compound, space group, functional, Drude plasma energy ħΩ_p [eV], RMS Fermi velocity [×10⁵ m/s], ρ0λ product [×10⁻¹⁶ Ω m²], smallest intraband plasma frequency [eV], highest plasma frequency ωp in any direction [eV], best-axis ρλ [×10⁻¹⁶ Ω m²]
Ta₄MoFe₃, "Pmmm, No. 47", r2SCAN meta-GGA, 3.26, 3.02, 15.4, 3.14, 3.35, 14.4